DFT results

Crystal & Space group & Method & Formation energy [eV/atom] \\
\hline
Ge3SnSi4 & Cm & r2SCAN & 0.0 \\